DFT (r2SCAN) run on 4H-SiC, Hᵢ-O_{C} complex, lowest formation energy configuration for each q (remark: not checked against measurements) finished: relaxation volume at charge -1, Fermi level at the top of the valence band = 5.2 Å^3, Ω_rel for q = -1 with EF at the conduction-band minimum = 4.9 Å^3, strain derivative of the defect formation energy, dE_f/dε, for biaxial tension in the (001) plane, q = -1, EF at the VBM = 32 meV/%, strain sensitivity of the defect formation energy under [100] uniaxial tensile stress, signed minimum over orientations (q = -1, Fermi level at VBM) = -31 meV/%, strain coefficient of the formation energy (tension positive) for uniaxial loading along [100] with free lateral relaxation, most positive over orientations, charge -1, Fermi level at EV = 97 meV/%
hybrid DFT (HSE06) run on near-interface O vacancy with incorporated F in the Si₄O₅N₂/Si(001) stack, d_int = 0.3 Å (in a-Si₄O₅N₂, from interface #1) (remark: one site in one model; its depth differs with its charge; this method missed its lab check) finished: thermodynamic charge-state transition energy (+1/0) from the top of the silicon valence band = 0.45 eV
DFT-PBEsol run on orthorhombic TiSi₂ in #70, random distribution of interstitial nitrogen, defect-to-lattice-site ratio 2.9:100 finished: r.m.s. atomic displacement √⟨u²⟩ relative to the lattice sites = 0.11 Å, largest principal strain against the perfect crystal at equal volume (in any cell, uncertain by up to 2 points) = 1.0 %, average number of Si neighbors per interstitial atom = 2, average number of Ti neighbors per interstitial atom = 1
r2SCAN+rVV10 run on SiO₂ (amorphous, densified), one H2O molecule, lowest-energy site in one cell, centered 2.65 Å from the nearest atom of the pristine glass, shortest contact H–O 1.98 Å (remark: not checked against measurements; the glass is a bond-switching model) finished: solution energy (relative to the free gas, negative if bound) = -0.41 eV, ZPE correction to the solution energy = 0.11 eV
transition-state theory with Eckart tunneling on ωB97M-V//ωB97X-D3(BJ) run on the gas-phase protolysis TiI4 + CH3OH → Ti(CH3O)I3 + HI (remark: this method missed its lab check on rates) finished: log10 of the reaction efficiency k/k_coll at 100 °C in the high-pressure limit = -6.8, log10 of the reaction efficiency k/k_coll at 200 °C in the high-pressure limit = -6.1, log10 of the reaction efficiency k/k_coll at 300 °C in the high-pressure limit = -5.7, log10 of the reaction efficiency k/k_coll at 400 °C in the high-pressure limit = -5.4
rev-vdW-DF2 run on a single Ni adatom on bare tetragonal W2N(001), of the β-Mo2N type (remark: the adatom is metastable, as it's lower once it enters or rearranges the surface; the surface is metastable, as it has a lower form) finished: nearest-neighbour distance to W at the preferred adsorption site = 2.52 Å, adsorption height at the most stable site, measured from the clean surface's topmost atom = 1.12 Å, Bader charge in the ground-state adsorption site = -0.41 e, adatom local spin magnetic moment, magnitude, by Hirshfeld analysis at the energetically most favorable site = 0.00 Bohr magnetons
r2SCAN on r2SCAN+rVV10 geometries run on arsenic-doped 2H-MoS₂ (P63/mmc) at a doping concentration of 2.3×10²¹ cm⁻³ (6.25% of S sites), neutral dopants periodically arranged in the layered bulk, cell fixed to the undoped r2SCAN+rVV10 one, spin-orbit interaction omitted (remark: the same calculation in HSE06 missed its lab check; the band is ill-defined at some k-points; the mass is rough, as the band is strongly mixed) finished: optical m* for p-type carriers = 1.07 mₑ, bare plasma frequency ωp = 1.73 eV
CCSD(T)//ωB97X-D3(BJ) run on gas-phase dissociative ionization e⁻ + WO(OMe) → W(OMe) + O⁺ + 2 e⁻ (remark: not checked against measurements; a ground state's spin is unsure) finished: thermochemical threshold at 0 K = 21.19 eV
r2SCAN on r2SCAN+rVV10 geometries run on clean Rh(111), surface Rh atom (bonded to H and 9 Rh; 0.1 Å above the adsorbate-free surface's top heavy atom) beside intact adsorbed SiMe4, at a coverage of 1.01/nm² finished: net Bader charge of the rhodium atom in the ground state = 0.00 e, Rh Bader charge (core-hole state, incl. hole charge) = -0.11 e
DFT (r2SCAN) run on normal Si-Si bond close to the Si(001)/SiO₂ interface in model 3, 1.6 Å into the Si from interface 1, total charge +1, reaction: Si-H-Si → Si-Si + H on a nearby anion (remark: one path at one site in one model; the products have a lower arrangement; only H's modes are counted; not checked against measurements) finished: zero-point energy correction to the forward activation energy, with hydrogen = -0.082 eV, change in forward barrier height due to zero-point energy, deuterated = -0.058 eV, ZPE correction to the reverse activation energy (H) = -0.176 eV, zero-point energy correction to the reverse barrier for deuterium = -0.124 eV, ΔZPE of reaction for H = 0.093 eV, ZPE correction to the reaction energy (D) = 0.066 eV
CCSD(T)//PBE0-D3(BJ) run on gas-phase reaction TiF4(OMe2) → TiF4 + Me2O (remark: not checked against measurements) finished: DH_298 (bond dissociation enthalpy) = 71.0 kJ mol⁻¹
ωB97X-D3(BJ) run on gaseous Nb(NtBu)⁻, triplet, anion of: (tert-butylimido)niobium finished: Nb–N distance = 1.766 Å